{"compound": "cubic BaF2", "space_group": "Fm-3m", "measured": "zone-centre TO phonon = 184 cm⁻¹ (fluorite, 298 K)", "method": "PBE+D3", "TO phonon frequency at Γ [cm-1]": 173}